Calculated properties

| compound | space group | system | theory | remark | surface energy σ [J m⁻²] |
|---|---|---|---|---|---|
| orthorhombic Cd$_{2}$HgTe$_{3}$(132) slab | #44 | - | r²SCAN | - | 0.2 |
| Y2Zr2O7 | P-1 | (02-1) surface | r²SCAN | - | 1.1 |
| triclinic In$_{4}$Zn$_{2}$HgSe$_{9}$(001) slab | #1 | - | r²SCAN+rVV10 | - | 0.6 |
| monoclinic Cd$_{4}$Hg$_{3}$Te$_{6}$I$_{2}$(310) slab | #8 | - | r²SCAN+rVV10 | - | 0.3 |
| Ti12W16C19 | R3m | (10-17) surface | r²SCAN | - | 2.5 |
| tetragonal Mn$_{2}$VTi$_{2}$C$_{2}$(001) slab | #139 | - | r²SCAN | - | 1.9 |
| ZnGe2(NH3)2(CH3)2SeS3 | P1 | (101) surface | r²SCAN | may be polar | 0.2 |
| orthorhombic In$_{8}$P$_{6}$S$_{3}$(100) slab | #44 | - | r²SCAN+rVV10 | - | 0.8 |
| BaMgTe2 | Pnma | (001) surface | r²SCAN+rVV10 | - | 0.6 |
| FeGaO3 | P63/mmc | (11-20) surface | r²SCAN+U | - | 1.1 |
| hexagonal Hg$_{3}$BiSeS$_{3}$Br(11$\bar{2}$3) slab | #186 | - | r²SCAN+rVV10 | - | 0.5 |
| tetragonal SnMn$_{4}$Te$_{2}$(211) slab | #139 | - | r²SCAN+rVV10 | - | 1.0 |
| trigonal Mo$_{4}$MnCoNiB$_{7}$N$_{7}$SeS$_{7}$Br$_{3}$Cl$_{3}$(0001) slab | #143 | - | r²SCAN+rVV10 | - | 0.2 |
| tetragonal Al$_{2}$SiTe(211) slab | #122 | - | r²SCAN+rVV10 | - | 0.9 |
| rhombohedral AlPt$_{3}$O$_{2}$(01$\bar{1}$5) slab | #166 | - | r²SCAN | - | 1.5 |
| orthorhombic Fe$_{2}$NiO$_{4}$(010) slab | #51 | - | r²SCAN+U | may be polar | 1.8 |